We ran MACE-MPA-0 (machine-learned potential) on Ca4HgO5 (No. 87) and found that its formation energy is -2.55 eV per atom.
When TiWN2 (P-6m2) is calculated with DFT (PBEsol), the formation energy is -0.99 eV per atom.
In the lab, AgGaTe2 (I-42d) shows a formation enthalpy of -0.3633 eV/atom. We ran hybrid DFT (HSE06) on AgGaTe2 (No. 122) and found that its formation energy is -0.40 eV per atom.
We ran DFT (LDA) on YInGaAlP4 (No. 6) and found that its formation energy is -0.51 eV per atom.
We ran DFT (PBEsol) on PdAg3 (P63/mmc) and found that its formation energy is -0.04 eV per atom.
We ran PET-OMAD-S (machine-learned potential) on Ru3Ti2Al (No. 164) and found that its formation energy is -0.79 eV per atom.
We ran PET-OMat-S (machine-learned potential) on Mg2CoCu3 (No. 166) and found that its formation energy is -0.04 eV per atom.
When PbSn4SeTe4 (I4mm) is calculated with DFT (PBEsol), the formation energy is -0.32 eV per atom.
We ran SCAN+rVV10 on TaNbPt2S6Se2 (No. 8) and found that its formation energy is -0.73 eV per atom.
We ran PET-OMat-S (machine-learned potential) on LuTl2InCl6 (R3) and found that its formation energy is -1.69 eV per atom.
When SiN (No. 58) is calculated with RPA@r2SCAN, the formation energy is -0.91 eV per atom.
When RbScTe2 (No. 194) is calculated with DFT (r2SCAN), the formation energy is -1.48 eV per atom.